[r2SCAN meta-GGA] amorphous In-Ga-Zn-O (In:Ga:Zn = 3:2:1), O atom (bonded to 3 In and 1 Ga at 1.91 to 2.23 Å), defect-free, quenched sample 4 (remark: such values missed their lab check; a learned potential made the glass; the sign means little, as η is near 1): NQCC C_Q for ¹⁷O = 1.93 MHz, electric-field-gradient (EFG) asymmetry η = 0.90
[LAK on r2SCAN geometries] amorphous In-Zn mixed oxide with a molar In-to-Zn ratio of 1:5, O atom (bonded to 1 In and 3 Zn; 3.13 Å from the defect) at an O vacancy (charge 0; the missing O was bonded to 4 Zn; nearest metals Zn at 1.7 Å, Zn at 1.7 Å, Zn at 1.8 Å, Zn at 2.4 Å and Zn at 3.2 Å) (remark: such values missed their lab check; a learned potential made the glass; the sign means little, as η is near 1): NQCC C_Q for ¹⁷O = -1.80 MHz